Simulation summary

- Sr in GaN: VASP (PBE+U) trap level above the valence band edge 0.9905 eV, energy barrier for hole capture 0.154 eV, log10(h⁺ capture coeff.) -7.11 cm³/s, temperature of the DLTS peak maximum 452 K
- Ca dopant in Al16Ga20N36: VASP (HSE06 on PBE+U geometries) trap level above the valence band edge 0.9981 eV, log10(h⁺ capture coeff.) -6.65 cm³/s, temperature of the DLTS peak maximum 450 K, electron radiative capture coefficient 0.179 10⁻¹³ cm³/s
- 1000 nm Ga21In15N36 layer (doping level 7E16/cm³) containing C impurities: HSE06 with charge correction, band edges from PBE+U corrected to HSE06 trap level above the valence band edge 0.7837 eV
- Ba incorporated in a 10-nanometer Ga19In17N36 film: VASP (PBE+U) trap level above the valence band edge 1.001 eV, Eb (electron capture) 0.0331 eV, log10 of the nonradiative SRH lifetime -9.88 s, common logarithm of the IQE at 10 amperes per square centimeter -2.48 %